First-principles data

At the B2GP-PLYP-D3(BJ)//ωB97X-D3(BJ) level, the gas-phase dissociative electron attachment e⁻ + NbEtF4 → NbF4⁻ + C2H5 (remark: not checked against measurements) shows a thermodynamic threshold energy at 0 K of 0.65 eV. At the CCSD(T)//ωB97X-D3(BJ) level, the CO⁺ + Fe(CO) + 2e⁻ fragmentation channel of gas-phase Fe(CO)<sub>2</sub> under electron impact (remark: not checked against measurements; some of this molecule's thresholds have a large triples correction; spin-contaminated; a ground state's spin is unsure) shows a thermodynamic threshold energy at 0 K of 15.65 eV. At the ωB97M-V//ωB97X-D3(BJ) level, the gas-phase dissociative electron attachment e⁻ + ZnMeEt → ZnEt⁻ + CH3 (remark: not checked against measurements) shows a thermodynamic threshold energy at 0 K of 2.34 eV. According to B2GP-PLYP-D3(BJ)//ωB97X-D3(BJ), the Cl-loss channel forming FeOCl⁻ in DEA to gaseous FeOCl<sub>2</sub> (remark: not checked against measurements; spin-contaminated) has a thermodynamic threshold energy at 0 K of -1.15 eV.